First-principles data

Q: What does r²SCAN give for Pr2Zn6Ge3 (space group P-62m)?
A: The avg. Bader vol. (Pr) is 21.3 Å³, the avg. Bader vol. (Zn) is 16.0 Å³ and the avg. Bader vol. (Ge) is 22.6 Å³.

Q: What does r2SCAN+rVV10 give for NpSe3 (neptunium selenide) (space group #11)?
A: The volume is 27.1 Å³/atom.

Task: estimate the r²SCAN result for La2NiPt6B (lanthanum nickel platinum boride) (space group #166).
Answer: ⟨q_Bader⟩(La) 1.70 e, ⟨q_Bader⟩(Ni) 0.18 e, ⟨q_Bader⟩(Pt) -0.65 e and ⟨q_Bader⟩(B) 0.33 e

Task: estimate the r²SCAN result for GdAuIn (space group P-62m).
Answer: DOS at E_F 0.37 per eV per atom

Q: What does r²SCAN give for CaYAgGe (calcium yttrium silver germanide) (space group #216)?
A: The electron occupation of the 4p subshell per germanium atom is 3.6 and the occupied Ge 4p band centre relative to E_F is -2.41 eV.

Q: What does r2SCAN+rVV10 shifted to the HSE06 gap give for C2H9N4O4P (space group #9)?
A: The long-wavelength refractive index is 1.61, the high-frequency dielectric constant is 2.60, the real part of the complex refractive index at 589 nm is 1.63, the birefringence in the long-wavelength limit is 0.161, the optical birefringence at 589 nm is 0.172 and the Abbe no. is 49.

Q: What does r²SCAN give for BiPd6O8 (bismuth palladium oxide) (space group #225)?
A: The formation energy per atom is -0.72 eV/atom.

Q: What does r2SCAN+U give for ZnMnP2O7 (space group #14)?
A: The stiffness matrix element C11 is 228 GPa, the stiffness matrix element C12 is 107 GPa, the stiffness matrix element C13 is 77.5 GPa, the stiffness matrix element C22 is 213 GPa, the stiffness matrix element C23 is 79.4 GPa and the stiffness matrix element C33 is 162 GPa.

Q: What does r²SCAN give for Ru4ZnAl5 intermetallic (space group #123)?
A: The Drude plasma frequency is 5.48 eV, the √⟨v_F²⟩ is 5.22 ×10⁵ m/s, the ρλ is 10.3 ×10⁻¹⁶ Ω m², the ω_p,min is 3.74 eV, the largest principal plasma frequency is 6.17 eV and the best-axis ρλ is 7.97 ×10⁻¹⁶ Ω m².

Task: estimate the r2SCAN+rVV10 result for NpICl3 (space group P21/m).
Answer: ΔE_hull 151 meV per atom, atomisation energy per atom 3.94 eV/atom, ρ_calc 4.69 g/cc and formation enthalpy with spin-orbit coupling -1.866 eV/atom

Q: What does r²SCAN give for MnRh5Zn6 intermetallic (space group #71)?
A: The electron occupation of the 3d subshell per manganese atom is 5.5, the occupied Mn 3d band centre relative to E_F is -3.33 eV, the electron occupation of the 4d subshell per rhodium atom is 8.8, the occupied Rh 4d band centre relative to E_F is -2.13 eV, the electron occupation of the 3d subshell per zinc atom is 10 and the occupied Zn 3d band centre relative to E_F is -6.99 eV.

Q: What does r²SCAN give for ordered Hf0.5Ti0.5P (space group #187)?
A: The small-sphere absorption in water over the 400–700 nm range is 16 μm²/μm³ and the small-sphere absorption in water over the 700–1350 nm range is 5.3 μm²/μm³.

Q: What does r²SCAN give for BaRh2P4 (barium rhodium phosphide) (space group #139)?
A: The V_zz(P) is 6.14 ×10²¹ V/m² and the (V_xx − V_yy)/V_zz at the P site is 0.75.

Task: estimate the r²SCAN result for Mn2RhPt5 (space group Pbam).
Answer: local magnetic moment on Mn 4.02 μ_B and local magnetic moment on Rh 0.13 μ_B

Q: What does r²SCAN give for Rb3(CO3)F (space group #167)?
A: The m_h* (ab plane) is 8.8 m0 and the m_h* (∥ c) is 28 m0.

Task: estimate the r²SCAN result for TaCoNi2 (space group P4/mmm).
Answer: volume 11.9 Å³/atom

Q: What does r²SCAN give for Ca2LaCu6 (space group P6/mmm)?
A: The small-sphere absorption in water over the 400–700 nm range is 26 μm²/μm³ and the small-sphere absorption in water over the 700–1350 nm range is 5.6 μm²/μm³.

Q: What does r²SCAN give for Sr4Pt3Ga intermetallic (space group #25)?
A: The shear modulus is 21.2 GPa, the E is 55.3 GPa, the ν is 0.30, the ρ_calc is 7.52 g/cc, the inverse volume compressibility is 46.4 GPa and the universal elastic anisotropy index is 0.12.

Q: What does r²SCAN give for Nd3Ag4Sn4 intermetallic (space group #71)?
A: The CIE 1976 lightness is 75, the redness (a*) is 0.00, the color parameter b* is -3 and the CIELAB chroma C* is 3.

Q: What does r²SCAN give for Pd6Sn2P (palladium tin phosphide) (space group #189)?
A: The ⟨q_Bader⟩(Pd) is -0.23 e, the ⟨q_Bader⟩(Sn) is 0.69 e and the ⟨q_Bader⟩(P) is -0.02 e.

Task: estimate the r2SCAN+rVV10 result for Sr5Al2Bi6 intermetallic (space group #55).
Answer: shortest Al–Bi distance 2.78 Å and shortest Sr–Bi distance 3.33 Å

Task: estimate the r²SCAN result for Li2UZr2S6 (lithium uranium zirconium sulfide) (space group #12).
Answer: shortest Li–S distance 2.57 Å, shortest Zr–S distance 2.60 Å and shortest U–S distance 2.73 Å

Q: What does r²SCAN give for CaIrGa (space group Pnma)?
A: The ⟨q_Bader⟩(Ca) is 1.37 e, the ⟨q_Bader⟩(Ir) is -1.58 e and the ⟨q_Bader⟩(Ga) is 0.21 e.

Q: What does HSE give for Ra3Fe2CmO9 (space group #164)?
A: The largest absolute value of the integrated magnetization in a Cm atomic sphere is 5.24 μ_B, the magnitude of the largest Fe magnetic moment within atomic spheres is 3.86 μ_B and the magnitude of the largest O magnetic moment within atomic spheres is 0.18 μ_B.